First-principles data

[DFT (r2SCAN)] amorphous InGaZnO₄ cooled from the melt at 270 K/ps, In atom (bonded to 4 O; 3.58 Å from the defect) at an O vacancy (charge 0; the missing O was bonded to 2 In and 2 Zn; nearest metals In at 1.4 Å, Zn at 2.0 Å, Zn at 2.0 Å, Zn at 3.3 Å and Ga at 3.3 Å) (remark: not checked against measurements; a learned potential made the glass; the structure isn't a minimum in HSE06; includes a lasting rearrangement of the glass; with the core hole its sign may differ): initial-state indium 1s core-electron binding energy minus its mean value in the film without defects = 0.03 eV, In 1s binding energy shift without final-state effects, relative to the same atom in the absence of the defect = -0.10 eV